DFT results

compound	case	functional	remark	result
wurtzite CoO(0001) with 5.7 bridging OH per nm² (a model of cobalt's native oxide), carrying the product of Ru(EtCp)2 → C14H17Ru* + H* (by C-H scission, and then H2O leaves to the gas, taking the surface's OH with it)	reaction Ru(EtCp)(C7H8)* + H2 → RuH(C7H8)* + EtCpH, slab cell with a surface area of 1.40 nm²	HSE06-D3(BJ)//r2SCAN+rVV10	not checked against measurements; the precursor's own reaction is doubtful	ΔE$_{r}$ for forming the adsorbed products from the non-interacting reactants 1.42 eV; ΔE, separated reactants → separated products, annealed surface 1.89 eV
model ruthenium native oxide, disordered RuO$_{2}$ on Ru(0001), OH density 3.8 per nm²	reaction C5H7O2* + H2 → Hacac + H* at a full inhibitor layer of acetylacetone (enol) (bound by Hacac + OH* → C5H7O2* + H2O; 2.5 per nm²), 1.57 nm² slab cell, gas phase at 10 Pa	transition-state theory on r2SCAN+rVV10	this method missed its lab check on layers' densities and losses; may be too slow, as its settled product isn't used; one patch of a glass that a learned potential made	log10 k in s⁻¹ for the product desorption step at 250 °C 2.4; log10 γ (γ = reaction probability per collision) at 250 °C -16.4
clean (110) surface of tungsten	MoCl5 adsorbed on a full inhibitor layer of benzoic acid (bound by PhCOOH → C7H5O2* + ½ H2; 2.0 per nm²), slab cell with a surface area of 1.48 nm²	rev-vdW-DF2//r2SCAN+rVV10	not checked against measurements; the inhibitors move aside, over an unknown barrier	molecular E$_{ads}$, negative for exothermic adsorption -1.42 eV
amorphous SiO$_{2}$ surface bearing 4.1 OH groups per nm²	reaction O-H* + Mn(EtCp)2 → O-Mn(EtCp)* + EtCpH (Mn(EtCp)2 = bis(ethylcyclopentadienyl)manganese), slab cell with a surface area of 1.45 nm²	HSE06-D3(BJ)//r2SCAN+rVV10	r2SCAN+rVV10 missed its lab check on barriers; one patch of a glass that a learned potential made; the gas's spin state is unsure; the slab has a lower form	ΔE‡ relative to the separated reactants -0.90 eV
bare Ru(0001)	bis(cyclopentadienyl)nickel adsorbed on a full inhibitor layer of (dimethylamino)trimethylsilane (bound by SiMe3(NMe2) → SiC5H14N* + ½ H2; 1.9 per nm²), 1.57 nm² cell	transition-state theory on rev-vdW-DF2//r2SCAN+rVV10	not checked against measurements; with estimated vibrations	decadic logarithm of the molecular desorption rate constant in s⁻¹ at 150 °C 12.8
hydroxylated monoclinic HfO2(-111), with 2.3 terminal OH and 2.3 bridging OH per nm²	reaction O-[C3H9Si]* + Hf(NMe2)4 → O-Hf(NMe2)3* + [C3H9Si]NMe2 (Hf(NMe2)4 = tetrakis(dimethylamido)hafnium) at a full inhibitor layer of (dimethylamino)trimethylsilane (bound by SiMe3(NMe2) + H* → SiC3H9* + C2H7N; 3.1 per nm²), 1.31 nm² cell, gas at 10 Pa	transition-state theory on HSE06-D3(BJ)//r2SCAN+rVV10	not checked against measurements; from a constrained structure, not a true saddle; with estimated vibrations	activation energy for reaction out of the adsorbed state from the Arrhenius equation at 250 °C 3.59 eV; decadic logarithm of the rate coefficient in s⁻¹ for reaction out of the adsorbed state at 250 °C -28.0; log10 γ (γ = reaction probability per collision) at 250 °C -41.0
amorphous Si$_{3}$N$_{4}$ with 4.3 NH$_{2}$ and 4.3 NH per 100 Å² of surface	HfCl4 adsorbed on a full inhibitor layer of (3-aminopropyl)triethoxysilane (bound by APTES → SiC9H22NO3* + H*; 1.7 per nm²), slab cell with a surface area of 1.16 nm²	optB88-vdW//r2SCAN+rVV10	not checked against measurements; one patch of a glass that a learned potential made; the reference layer relaxed to a lower form; the slab has a lower form	molecular E$_{ads}$, negative for exothermic adsorption -1.78 eV
bare cubic TaN(100), distorted	reaction Ta(NMe2)5 → Ta(NMe2)4* + NMe2* (Ta(NMe2)5 = pentakis(dimethylamido)tantalum), 1.54 nm² cell, gas at 10 Pa	transition-state theory on optB88-vdW//r2SCAN+rVV10	r2SCAN+rVV10 missed its lab check on sticking probabilities; a higher saddle may lie on the way; a structure isn't fully relaxed; its electronic state is in doubt; the adsorbed molecule has a nearly broken bond; the ideal slab's distortion is peculiar to this cell; the saddle covers only part of the step; the saddle may be that of another motion	activation energy for reaction out of the adsorbed state from the Arrhenius equation at 250 °C 0.11 eV; decadic logarithm of the rate coefficient in s⁻¹ for reaction out of the adsorbed state at 250 °C 11.8
OH-terminated wurtzite ZnO(0001) with a bridging hydroxyl density of 5.6 nm⁻²	MoCl5 adsorbed on a full inhibitor layer of (dimethylamino)trimethylsilane (bound by SiMe3(NMe2) + H* → SiC3H9* + C2H7N; 2.8 per nm²), 1.44 nm² slab cell, gas phase at 10 Pa	transition-state theory on HSE06-D3(BJ)//r2SCAN+rVV10	not checked against measurements; its electronic state is in doubt; the polar slab has an unscreened field; with estimated vibrations	log10 of the fractional coverage of physisorbed or chemisorbed intact molecules in equilibrium with the gas at 400 °C, not counting reactions -10.8
bare TiN(100)	reaction Mo(CO)6 → Mo(CO)5* + CO* at a full inhibitor layer of octylphosphonic acid (bound by OctPO3H2 → PC8H18O3* + ½ H2; 5.0 per nm²), 1.78 nm² cell, gas at 10 Pa	transition-state theory on optB88-vdW//r2SCAN+rVV10	not checked against measurements; a surface atom is drawn up, over an unknown barrier; from a constrained structure, not a true saddle; with estimated vibrations	decadic logarithm of the rate coefficient in s⁻¹ for reaction out of the adsorbed state at 250 °C -45.4
clean (111) surface of copper	reaction [C6H6N]* + Hf(MeCp)2Me(OMe) → Me* + [C6H6N]Hf(MeCp)2(OMe) (Hf(MeCp)2Me(OMe) = methoxo(methyl)bis(methylcyclopentadienyl)hafnium) at a full inhibitor layer of aniline (bound by aniline → C6H6N* + ½ H2; 5.4 per nm²), less one molecule per cell,, 1.48 nm² slab cell, gas phase at 10 Pa	transition-state theory on r2SCAN+rVV10	not checked against measurements; a surface atom is drawn up, over an unknown barrier; from a constrained structure, not a true saddle; the separated products may be too high; the top may be a constrained point on the way into the layer; with estimated vibrations	base-10 logarithm of the per-site net rate in s⁻¹ at 150 °C, assuming no competing reactions -24.3; base-10 logarithm of the per-site net rate in s⁻¹ at 250 °C, assuming no competing reactions -20.3; base-10 logarithm of the per-site net rate in s⁻¹ at 350 °C, assuming no competing reactions -17.6
unpassivated a-Al$_{2}$O$_{3}$ slab without adsorbates	reaction [C6H5N]H* + Ru(EtCp)2 → [C6H5N]Ru(EtCp)* + EtCpH (Ru(EtCp)2 = bis(ethylcyclopentadienyl)ruthenium) at a full inhibitor layer of aniline (bound by aniline → C6H6N* + H*; 2.7 per nm²), 1.11 nm² slab cell, gas phase at 10 Pa	transition-state theory on rev-vdW-DF2//r2SCAN+rVV10	not checked against measurements; an unconfirmed saddle; one patch of a glass that a learned potential made; with estimated vibrations	activation energy for reaction out of the adsorbed state from the Arrhenius equation at 250 °C 3.69 eV; decadic logarithm of the rate coefficient in s⁻¹ for reaction out of the adsorbed state at 250 °C -21.9; log10 of the rate constant of the reverse reaction in s⁻¹ at 250 °C -0.1; log10 γ (γ = reaction probability per collision) at 250 °C -29.9